1. bare (1-102)-oriented α-Al₂O₃ substrate, ordered monolayer of the carboxylic acid C19H38O2 (R-COOH → RCOO* + H*, R = octadecyl, H* on a surface anion), 4.11 molecules per square nanometre, with 1 in the computational cell: optB88-vdW on rev-vdW-DF2 geometries (remark: not checked against measurements) grafting energy per molecule from the vapour onto the ungrafted surface (favourable when negative) -5.24 eV
2. pristine Rh(111), ordered monolayer of the thiol C12H10S (R-SH → RS* + ½ H2, R = biphenyl-4-yl), 4.6 molecules per square nanometre, with 2 in the computational cell: r2SCAN+rVV10 on rev-vdW-DF2 geometries (remark: not checked against measurements) grafting energy per molecule from the vapour onto the ungrafted surface (favourable when negative) -2.62 eV, WF of the uncoated surface 5.25 eV
3. clean AlN(10-10) surface, ordered monolayer of the carboxylic acid C13H23F3O2 (R-COOH → RCOO* + H*, R = 12,12,12-trifluorododecyl, H* on a surface anion), 2.59 molecules per square nanometre, with 2 in the computational cell: BEEF-vdW on rev-vdW-DF2 geometries (remark: not checked against measurements) grafting energy per molecule from the vapour onto the ungrafted surface (favourable when negative) -5.15 eV
4. bare Ta(110), ordered monolayer of the phosphonic acid C11H25O3P (R-PO(OH)2 → RPO3H* + ½ H2, R = undecyl), 3.72 molecules per nm², 2 per cell: r2SCAN+rVV10 on rev-vdW-DF2 geometries (remark: not checked against measurements) grafting energy per molecule from the vapour onto the ungrafted surface (favourable when negative) -4.25 eV, WF of the uncoated surface 5.00 eV
5. pristine Ni(111), ordered monolayer of the carboxylic acid C13H23F3O2 (R-COOH → RCOO* + ½ H2, R = 12,12,12-trifluorododecyl), 3.85 molecules per square nanometre, with 1 in the computational cell: optB88-vdW on rev-vdW-DF2 geometries (remark: not checked against measurements) grafting energy per molecule from the vapour onto the ungrafted surface (favourable when negative) -2.31 eV
6. bare Cu(110), ordered monolayer of the thiol C18H38S (R-SH → RS* + ½ H2, R = octadecyl), 4.46 molecules per nm², 2 per cell: BEEF-vdW on rev-vdW-DF2 geometries (remark: not checked against measurements; without the metal adatoms that real thiolates bind; a thicker slab binds a little more weakly) grafting energy per molecule from the vapour onto the ungrafted surface (favourable when negative) -2.08 eV
7. bare anatase TiO2(101), ordered monolayer of the phosphonic acid C11H26NO3P (R-PO(OH)2 → RPO3H* + H*, R = 11-aminoundecyl, H* on a surface anion), 5.17 molecules per nm², 2 per cell: r2SCAN+rVV10 on rev-vdW-DF2 geometries (remark: not checked against measurements; protons moved, so the layer isn't quite the equation's product) grafting energy per molecule from the vapour onto the ungrafted surface (favourable when negative) -3.07 eV
8. clean TiN(100) surface, ordered monolayer of the alcohol C18H38O (R-OH → RO* + ½ H2, R = octadecyl), 3.2 molecules per square nanometre, with 2 in the computational cell: optB88-vdW on rev-vdW-DF2 geometries (remark: not checked against measurements) grafting energy per molecule from the vapour onto the ungrafted surface (favourable when negative) -3.42 eV
9. clean GaN(10-10) surface, ordered monolayer of the phosphonic acid C2H7O3P (R-PO(OH)2 → RPO3H* + H*, R = ethyl, H* on a surface anion), 4.06 molecules per square nanometre, with 2 in the computational cell: optB88-vdW on rev-vdW-DF2 geometries (remark: not checked against measurements; protons moved, so the layer isn't quite the equation's product) grafting energy per molecule from the vapour onto the ungrafted surface (favourable when negative) -4.64 eV
10. clean wurtzite ZnO(10-10) slab, ordered monolayer of the phosphonic acid C6H7O3P (R-PO(OH)2 → RPO3H* + H*, R = phenyl, H* on a surface anion), 2.98 molecules per square nanometre, with 1 in the computational cell: optB88-vdW on rev-vdW-DF2 geometries (remark: not checked against measurements) grafting energy per molecule from the vapour onto the ungrafted surface (favourable when negative) -3.76 eV
11. OH-terminated 4H-SiC(0001), one OH per outermost Si atom, ordered monolayer of the silanetriol C4H12O3Si (O-H* + R-Si(OH)3 → O-Si(OH)2R* + H2O, R = butyl), 4.88 molecules per square nanometre, with 2 in the computational cell: BEEF-vdW on rev-vdW-DF2 geometries (remark: not checked against measurements; on the hexagonally stacked one of this polytype's two terraces; the silanes aren't cross-linked) grafting energy per molecule from the vapour onto the ungrafted surface (favourable when negative) 0.54 eV
12. clean RuAl(110) surface, ordered monolayer of the carboxylic acid C9H18O2 (R-COOH → RCOO* + ½ H2, R = octyl), 3.99 molecules per square nanometre, with 1 in the computational cell: BEEF-vdW on rev-vdW-DF2 geometries (remark: not checked against measurements; r2SCAN+rVV10's magnetism here may be an artefact) grafting energy per molecule from the vapour onto the ungrafted surface (favourable when negative) -1.64 eV, WF of the uncoated surface 4.90 eV
13. bare tetragonal SrTiO3(001), SrO-ended, ordered monolayer of C6H6O (R-OH → RO* + H*, R = phenyl, H* on a surface anion), 2.2 molecules per square nanometre, with 2 in the computational cell: BEEF-vdW on rev-vdW-DF2 geometries (remark: not checked against measurements) grafting energy per molecule from the vapour onto the ungrafted surface (favourable when negative) -1.86 eV
14. clean rutile SnO₂(110) slab, ordered monolayer of the carboxylic acid C19H38O2 (R-COOH → RCOO* + H*, R = octadecyl, H* on a surface anion), 2.33 molecules per square nanometre, with 1 in the computational cell: r2SCAN+rVV10 on rev-vdW-DF2 geometries (remark: not checked against measurements; sensitive to the slab's thickness) grafting energy per molecule from the vapour onto the ungrafted surface (favourable when negative) -4.29 eV
15. pristine Ir(111), ordered monolayer of the carboxylic acid C11H5F17O2 (R-COOH → RCOO* + ½ H2, R = 1H,1H,2H,2H-perfluorodecyl), 2.24 molecules per square nanometre, with 1 in the computational cell: rev-vdW-DF2 (remark: not checked against measurements; a thicker slab probably binds a little more strongly) grafting energy per molecule from the vapour onto the ungrafted surface (favourable when negative) -1.27 eV, energy change per unit area on reaction of the gas with the uncoated surface (negative if energy is released) -2.9 eV/nm²
16. pristine Pt(111), ordered monolayer of the alkyne C12H5F17 (R-C≡CH → RCC* + ½ H2, R = 1H,1H,2H,2H-perfluorodecyl), 3.75 molecules per square nanometre, with 1 in the computational cell: BEEF-vdW on rev-vdW-DF2 geometries (remark: not checked against measurements) grafting energy per molecule from the vapour onto the ungrafted surface (favourable when negative) -1.49 eV, WF of the uncoated surface 5.91 eV